compound; system; functional; remark; result
amorphous HfO₂ with 6.7×10¹⁴ OH/cm²; reaction O-H* + Y(MeCp)3 → O-Y(MeCp)2* + MeCpH (Y(MeCp)3 = tris(methylcyclopentadienyl)yttrium), 1.19 nm² surface unit cell; r²SCAN+rVV10; "not checked against measurements; one patch of a glass that a learned potential made"; reaction energy to the fully separated products, referenced to the separated reactants -1.79 eV
methylated a-SiO₂ (SiOCH model) with 2.8 Si-CH₃ and 1.4 OH per nm²; "reaction C10H23Si* + H2 → C10H24Si + H* at a full inhibitor layer of (dimethylamino)dimethyl(octyl)silane (bound by SiMe2(nOct)(NMe2) + H* → SiC10H23* + C2H7N; 0.7 per nm²), 1.45 nm² surface unit cell"; optB88-vdW//r²SCAN+rVV10; "r2SCAN+rVV10 missed its lab check on layers' densities and losses; crowded by its periodic images; one patch of a glass that a learned potential made; the slab may have a lower form"; "activation barrier from the adsorbed state 2.60 eV; transition-state level, with the zero of energy at the separated reactants 2.47 eV"
TiN(100) (clean surface); "reaction [C2H5O]* + Ru(chd)(CO)3 → [C2H5O]Ru(chd)(CO)2* + CO (Ru(chd)(CO)3 = tricarbonyl(1,3-cyclohexadiene)ruthenium) at a full inhibitor layer of ethanol (bound by EtOH → C2H5O* + ½ H2; 6.7 per nm²), 1.78 nm² surface unit cell"; optB88-vdW//r²SCAN+rVV10; "not checked against measurements; from a constrained structure, not a true saddle; its electronic state is in doubt"; activation barrier from the adsorbed state 5.79 eV